Computed values

Within r²SCAN, the (101) surface of Fe13Co3 [P4/mmm] is found to have a surface energy σ of 2.61 J m-2. Within r²SCAN, the (001) surface of Rb5O2F [Cmcm] is found to have a surface energy σ of 0.18 J m-2. The (102) surface of Cd4TeSe2S [I-42m] was studied in r2SCAN+rVV10, where its surface energy σ equals 0.46 J m-2. Within r2SCAN+rVV10, β-Ti3Au (111) is found to have a surface energy σ of 2.44 J m-2. Within r²SCAN, hexagonal NdPtIn (20-21) [P-62m] is found to have a surface energy σ of 1.13 J m-2. The (111) surface of Tb5AgTl4 [P4/mmm] was studied in r²SCAN, where its surface energy σ equals 0.95 J m-2. Within r²SCAN, tetragonal MgPt7Ge2 (114) [I4/mmm] is found to have a surface energy σ of 1.55 J m-2. tetragonal AgCuHgSiSe4 (001) [I-4] was studied in r²SCAN (remark: may be polar), where its surface energy σ equals 0.89 J m-2. Within r2SCAN+rVV10, orthorhombic BaMgF4 (010) [Cmc21] is found to have a surface energy σ of 0.48 J m-2. Within r2SCAN+rVV10, the (10-1) surface of Al2Se5 [C2/m] is found to have a surface energy σ of 0.16 J m-2. monoclinic Ta2Mo2C3 (31-1) [C2/m] was studied in r²SCAN, where its surface energy σ equals 1.87 J m-2. Within r2SCAN+rVV10, orthorhombic AgMg2GaS4 (100) [Pmn21] is found to have a surface energy σ of 0.67 J m-2. Within r²SCAN, the (331) surface of Sc6Al2O [Fm-3m] is found to have a surface energy σ of 1.43 J m-2. The (211) surface of Cs2CdSnTe4 [I-42m] was studied in r²SCAN, where its surface energy σ equals 0.25 J m-2. Within r²SCAN, orthorhombic BaPd5P3 (010) [Cmcm] is found to have a surface energy σ of 0.93 J m-2. Within r2SCAN+rVV10, the (10-12) surface of Dy [P63/mmc] is found to have a surface energy σ of 1.26 J m-2. Within r²SCAN, the (102) surface of Li2TiTeO6 [Pnn2] (remark: may be polar) is found to have a surface energy σ of 1.15 J m-2. The (101) surface of Ag2MgGeTe4 [I-42m] was studied in r²SCAN, where its surface energy σ equals 0.29 J m-2. Within r²SCAN, tetragonal Nb4ZnSi (221) [P4/mcc] is found to have a surface energy σ of 2.51 J m-2. The (111) surface of TiTc [Pm-3m] was studied in r²SCAN, where its surface energy σ equals 2.88 J m-2. Within r2SCAN+rVV10, tetragonal CsLiZnS2 (105) [I-4m2] is found to have a surface energy σ of 0.51 J m-2. Within r²SCAN, cubic Ba2TbWO6 (111) [Fm-3m] is found to have a surface energy σ of 1.26 J m-2. Within r²SCAN, orthorhombic BeSiAsP (011) [I212121] is found to have a surface energy σ of 1.15 J m-2. Within r²SCAN, tetragonal Mn2Ga5 (210) [P4/mbm] is found to have a surface energy σ of 0.98 J m-2.